DFT results

K3NbO2SeS [#8] / HSE06 (remark: doubtful: the cell and its end members may not have kept one structure) / mixing enthalpy with respect to Fmm2 K3NbO2S2 and Fmm2 K3NbO2Se2: -0.430 meV atom⁻¹